* (H$_3$O)$_4$(SO$_4$)$_2$·9H$_2$O (space group Cm, #8): r2SCAN+rVV10 shifted to the HSE06 gap direct absorption onset at α = 1 μm⁻¹ 8.21 eV, calculated absorption onset energy minus bandgap 0.98 eV, direct absorption onset at α = 10 μm⁻¹ 9.23 eV, α at 589 nm (direct transitions only) 0.00 per μm, theoretical maximum power conversion efficiency of a 0.5 μm thick solar cell from direct absorption 0.0 %
* Bi$_{24}$O$_{33}$(AsO$_4$)$_2$ (space group P222, #16): r2SCAN shifted to the HSE06 gap direct absorption onset at α = 1 μm⁻¹ 3.26 eV, calculated absorption onset energy minus bandgap 0.49 eV, direct absorption onset at α = 10 μm⁻¹ 4.15 eV, α at 589 nm (direct transitions only) 0.00 per μm, theoretical maximum power conversion efficiency of a 0.5 μm thick solar cell from direct absorption 2.2 %
* DyBiBr$_6$ (space group C2, #5): r2SCAN+rVV10 shifted to the HSE06 gap (remark: 4f levels left out) direct absorption onset at α = 1 μm⁻¹ 4.44 eV, calculated absorption onset energy minus bandgap 0.04 eV, direct absorption onset at α = 10 μm⁻¹ 4.52 eV, α at 589 nm (direct transitions only) 0.00 per μm, theoretical maximum power conversion efficiency of a 0.5 μm thick solar cell from direct absorption 0.0 %
* BiGaZrO$_5$ (space group C2/c, #15): r2SCAN shifted to the HSE06 gap+SOC direct absorption onset at α = 1 μm⁻¹ 3.20 eV, calculated absorption onset energy minus bandgap 0.44 eV, direct absorption onset at α = 10 μm⁻¹ 3.50 eV, α at 589 nm (direct transitions only) 0.00 per μm, theoretical maximum power conversion efficiency of a 0.5 μm thick solar cell from direct absorption 3.5 %
* MoO2Cl2·H2O (space group Pmn21): r2SCAN+rVV10 shifted to the HSE06 gap direct absorption onset at α = 1 μm⁻¹ 3.50 eV, calculated absorption onset energy minus bandgap 0.02 eV, direct absorption onset at α = 10 μm⁻¹ 3.56 eV, α at 589 nm (direct transitions only) 0.00 per μm, theoretical maximum power conversion efficiency of a 0.5 μm thick solar cell from direct absorption 1.2 %
* monoclinic Tb2CuB8O16 (space group P21/c, no. 14): r2SCAN shifted to the HSE06 gap (remark: 4f levels left out) direct absorption onset at α = 1 μm⁻¹ 5.93 eV, calculated absorption onset energy minus bandgap 1.35 eV, direct absorption onset at α = 10 μm⁻¹ 6.31 eV, α at 589 nm (direct transitions only) 0.00 per μm, theoretical maximum power conversion efficiency of a 0.5 μm thick solar cell from direct absorption 0.0 %
* rhombohedral K4La3PrSe8 (space group R-3m, no. 166): r2SCAN+rVV10 shifted to the HSE06 gap (remark: 4f levels left out) direct absorption onset at α = 1 μm⁻¹ 3.27 eV, calculated absorption onset energy minus bandgap 0.38 eV, direct absorption onset at α = 10 μm⁻¹ 3.39 eV, α at 589 nm (direct transitions only) 0.00 per μm, theoretical maximum power conversion efficiency of a 0.5 μm thick solar cell from direct absorption 2.4 %
* BaCaS2 (space group R-3m): r2SCAN+rVV10 shifted to the HSE06 gap direct absorption onset at α = 1 μm⁻¹ 3.52 eV, calculated absorption onset energy minus bandgap 0.49 eV, direct absorption onset at α = 10 μm⁻¹ 3.70 eV, α at 589 nm (direct transitions only) 0.00 per μm, theoretical maximum power conversion efficiency of a 0.5 μm thick solar cell from direct absorption 1.0 %
* Ce2SeS2 (space group Immm): r2SCAN+rVV10 shifted to the HSE06 gap direct absorption onset at α = 1 μm⁻¹ 3.05 eV, calculated absorption onset energy minus bandgap 0.20 eV, direct absorption onset at α = 10 μm⁻¹ 5.02 eV, α at 589 nm (direct transitions only) 0.00 per μm, theoretical maximum power conversion efficiency of a 0.5 μm thick solar cell from direct absorption 4.0 %
* NH$_4$VO$_2$(SO$_4$)·3H$_2$O (space group P2$_1$, #4): r2SCAN+rVV10 shifted to the HSE06 gap direct absorption onset at α = 1 μm⁻¹ 4.76 eV, calculated absorption onset energy minus bandgap 0.08 eV, direct absorption onset at α = 10 μm⁻¹ 5.01 eV, α at 589 nm (direct transitions only) 0.00 per μm, theoretical maximum power conversion efficiency of a 0.5 μm thick solar cell from direct absorption 0.0 %
* Rb$_4$KTl$_3$Cl$_8$ (space group R$\bar{3}$m, #166): r2SCAN+rVV10 shifted to the HSE06 gap direct absorption onset at α = 1 μm⁻¹ 4.91 eV, calculated absorption onset energy minus bandgap 0.13 eV, direct absorption onset at α = 10 μm⁻¹ 5.37 eV, α at 589 nm (direct transitions only) 0.00 per μm, theoretical maximum power conversion efficiency of a 0.5 μm thick solar cell from direct absorption 0.0 %
* rhombohedral trimethylindium (C$_3$H$_9$In): r2SCAN+rVV10 shifted to the HSE06 gap direct absorption onset at α = 1 μm⁻¹ 5.17 eV, calculated absorption onset energy minus bandgap 0.16 eV, direct absorption onset at α = 10 μm⁻¹ 5.38 eV, α at 589 nm (direct transitions only) 0.00 per μm, theoretical maximum power conversion efficiency of a 0.5 μm thick solar cell from direct absorption 0.0 %